Simulation summary

According to ωB97M-V//r2SCAN+rVV10, HfCl4 adsorbed on a full inhibitor layer of CF3C2H4SH (bound by CF3C2H4SH + OH* → C3H4SF3* + H2O; 3.3 per nm²), less one molecule per cell, on a-HfO2 (6.7 OH/nm²) (1.19 nm² surface unit cell) (remark: not checked against measurements; one patch of a glass that a learned potential made) has a molecular adsorption energy (negative if bound) of -1.65 eV.
At the r2SCAN+rVV10 level, the reaction [C4H9S]* + TaCl5 → Cl* + [C4H9S]TaCl4 at a full inhibitor layer of butanethiol (bound by BuSH → C4H9S* + ½ H2; 5.7 per nm²) on clean (0001) facet of Ru (1.57 nm² surface unit cell) (remark: not checked against measurements; from a constrained structure, not a true saddle; the top may be a constrained point on the way into the layer) shows a transition-state energy (relative to the separated reactants) of 1.44 eV.
According to r2SCAN+rVV10, the reaction HfCp2Cl2 → Hf(C5H5)2Cl* + Cl* (HfCp2Cl2 = dichlorobis(cyclopentadienyl)hafnium) at a full inhibitor layer of butanethiol (bound by BuSH → C4H9S* + ½ H2; 6.1 per nm²), less one molecule per cell, on clean (110) facet of W (1.48 nm² surface unit cell) (remark: not checked against measurements; a product has no bond to the surface, and might desorb; the reference layer relaxed to a lower form) has a reaction energy (from the separated reactants to the adsorbed products) of 0.54 eV.
According to transition-state theory on HSE06-D3(BJ)//r2SCAN+rVV10, the reaction Mo(MeCp)(CO)2(NO) → Mo(MeCp)(CO)(NO)* + CO (Mo(MeCp)(CO)2(NO) = dicarbonyl(methylcyclopentadienyl)(nitrosyl)molybdenum) at a full inhibitor layer of bis(dimethylamino)dimethylsilane (bound by SiMe2(NMe2)2 + H* → SiC4H12N* + C2H7N; 2.1 per nm²), less one molecule per cell, on a-SiO2 (4.1 OH/nm²) (surface cell area 1.45 nm², p = 10 Pa) (remark: not checked against measurements; one patch of a glass that a learned potential made; the reference layer relaxed to a lower form; the slab has a lower form; with estimated vibrations) has a log10 of the net rate per site in s⁻¹, ignoring competing reactions (150 °C) of -17.8, a log10 of the net rate per site in s⁻¹, ignoring competing reactions (250 °C) of -14.8 and a log10 of the net rate per site in s⁻¹, ignoring competing reactions (350 °C) of -12.7.
At the transition-state theory on r2SCAN+rVV10 level, HfCl4 adsorbed on a full inhibitor layer of aniline (bound by aniline → C6H6N* + ½ H2; 3.9 per nm²) on O-precovered Mo(110) (θ = 0.5 ML, threefold hollows, 2×1 structure) (1.82 nm² surface unit cell) (remark: not checked against measurements; with estimated vibrations) shows a Arrhenius activation energy of molecular desorption (250 °C) of 0.49 eV, a log10 of the prefactor of molecular desorption in s⁻¹ (250 °C) of 17.4, a log10 of the rate constant of molecular desorption in s⁻¹ (150 °C) of 11.5 and a log10 of the rate constant of molecular desorption in s⁻¹ (250 °C) of 12.7.
According to transition-state theory on optB88-vdW//r2SCAN+rVV10, the reaction [C9H21NO3Si]H* + Ru(EtCp)2 → [C9H21NO3Si]Ru(EtCp)* + EtCpH (Ru(EtCp)2 = bis(ethylcyclopentadienyl)ruthenium) at a full inhibitor layer of (3-aminopropyl)triethoxysilane (bound by APTES → SiC9H22NO3* + H*; 1.7 per nm²), less one molecule per cell, on a-Si3N4 slab terminated by NH2 (4.3 nm⁻²) and NH (4.3 nm⁻²) (surface cell area 1.16 nm², p = 10 Pa) (remark: not checked against measurements; its edge-sharing tetrahedra may be unusually reactive; one patch of a glass that a learned potential made; the slab has a lower form; with estimated vibrations) has a log10 of the rate constant of the reaction from the adsorbed state in s⁻¹ (250 °C) of -16.9.
At the rev-vdW-DF2//r2SCAN+rVV10 level, the reaction [C3H4F3S]* + Ru(EtCp)2 → EtCp* + [C3H4F3S]Ru(EtCp) (Ru(EtCp)2 = bis(ethylcyclopentadienyl)ruthenium) at a full inhibitor layer of CF3C2H4SH (bound by CF3C2H4SH → C3H4SF3* + ½ H2; 5.6 per nm²) on bare (100) face of TiN (1.78 nm² surface unit cell) (remark: not checked against measurements; from a constrained structure, not a true saddle) shows a transition-state energy (relative to the separated reactants) of 12.26 eV and an activation barrier (from the adsorbed state) of 12.89 eV.
According to transition-state theory on r2SCAN+rVV10, the reaction [C6H8]H* + RuO4 → [C6H8]ORuO2(OH)* at a full inhibitor layer of 1-hexyne (bound by BuCCH → C6H9* + ½ H2; 6.1 per nm²) on clean (111) facet of Cu (surface cell area 1.48 nm², p = 10 Pa) (remark: not checked against measurements; an unconfirmed saddle; each molecule is taken to wait as the bound ion; the adsorbed precursor is ionized, so this holds only at about one per cell; with estimated vibrations) has a log10 of the prefactor of the reaction from the adsorbed state in s⁻¹ (250 °C) of 11.6 and a log10 of the rate constant of the reaction from the adsorbed state in s⁻¹ (250 °C) of -0.1.
At the transition-state theory on optB88-vdW//r2SCAN+rVV10 level, the reaction Ru(C6H6)(chd·H)* + H2 → Ru(chd·H)(H2)* + C6H6 on amorphous MoO3 with 4.1 OH per nm² (a model of molybdenum's native oxide), carrying the product of O-H* + Ru(C6H6)(chd) → O-Ru(C6H6)(chd·H)* (surface cell area 1.46 nm², p = 10 Pa) (remark: not checked against measurements; a lower path may exist; from a constrained structure, not a true saddle; its electronic state is in doubt; one patch of a glass that a learned potential made; the precursor's own reaction is doubtful; with estimated vibrations) shows a Arrhenius activation energy of the reaction from the adsorbed state (250 °C) of 1.39 eV, a log10 of the rate constant of the reaction from the adsorbed state in s⁻¹ (250 °C) of -2.0 and a log10 of the reaction probability per collision (250 °C) of -15.0.
At the r2SCAN+rVV10 level, the reaction butanal → C4H7O* + H* (by C-H scission, with the H going to the surface's N) on pristine cubic TaN(100), distorted (1.54 nm² surface unit cell) (remark: this method missed its lab check on barriers; its electronic state is in doubt; the ideal slab's distortion is peculiar to this cell) shows a transition-state energy (relative to the separated reactants) of -1.70 eV.
At the rev-vdW-DF2//r2SCAN+rVV10 level, the reaction Si-H* + Hf(NEtMe)4 → Si-NEtMe* + HfH(NEtMe)3 (Hf(NEtMe)4 = tetrakis(ethylmethylamido)hafnium) on Si(110) slab with one H adsorbed on each Si atom of the top layer (1.25 nm² surface unit cell) (remark: r2SCAN+rVV10 missed its lab check on barriers; crowded by its periodic images; from a constrained structure, not a true saddle) shows an activation barrier (from the adsorbed state) of 1.47 eV.
At the transition-state theory on rev-vdW-DF2//r2SCAN+rVV10 level, the reaction O-H* + HfCl4 → O-HfCl3* + HCl at a full inhibitor layer of (dimethylamino)trimethylsilane (bound by SiMe3(NMe2) + H* → SiC3H9* + C2H7N; 2.3 per nm²) on hydroxylated rutile SnO2(110) (4.7 terminal and 4.7 bridging OH per nm²) (surface cell area 1.29 nm², p = 10 Pa) (remark: not checked against measurements; from a constrained structure, not a true saddle; sensitive to the slab's thickness; with estimated vibrations) shows a log10 of the rate constant of the reaction from the adsorbed state in s⁻¹ (250 °C) of -6.6.
According to r2SCAN+rVV10, bis(acetylacetonato)dioxomolybdenum adsorbed on a full inhibitor layer of bis(dimethylamino)dimethylsilane (bound by SiMe2(NMe2)2 + H* → SiC4H12N* + C2H7N; 1.8 per nm²), less one molecule per cell, on a-Al2O3 (7.2 OH/nm²) (1.11 nm² surface unit cell) (remark: not checked against measurements; crowded by its periodic images; one patch of a glass that a learned potential made; the slab has a lower form) has a molecular adsorption energy (negative if bound) of -2.00 eV.